At the TASK on r2SCAN geometries level, GaAs:Zn (F-43m, N_Zn = 3.4×10²⁰ cm⁻³, 1.56% of Ga sites) (periodic dopants in charge state q = 0, undoped lattice parameters from r2SCAN, w/o SOC) (remark: not checked against measurements) shows a L-valley energy relative to the conduction band minimum in the undoped host of 0.338 eV and a doping-induced shift of the L valley relative to the conduction band edge of -0.002 eV.

According to r2SCAN-D4//ωB97X-D3(BJ), gaseous GeMe3(NSi2H6) (name: (disilylamino)trimethylgermane) (remark: not checked against measurements) has a vertical IP of 8.50 eV and an ionization energy (adiabatic) of 8.16 eV.